Calculated properties

We ran DFT (LDA) on a CoZr3Ge2(100) slab (space group Pnma) (10.6 Å thick) and found that its density of states within about 0.2 eV of the Fermi level is 0.736 states/eV per atom.